Task: estimate the rev-vdW-DF2 result for TiSnS2Se2 (space group Cm) (-2.4% uniaxial strain along [010]).
Answer: mean atomic volume 23.1 Å^3/atom

Q: What does r²SCAN give for GaAl6P2As5 (space group Imm2)?
A: The mean atomic volume is 22.1 Å^3/atom.

Task: estimate the PBEsol result for Pb₃ZrTi₂O₉ (space group P4/mmm, #123) (at 6 GPa).
Answer: mean atomic volume 12.4 Å^3/atom

Q: What does r²SCAN give for Mn₃Cu₅ (space group P2/m, #10)?
A: The mean atomic volume is 12.7 Å^3/atom.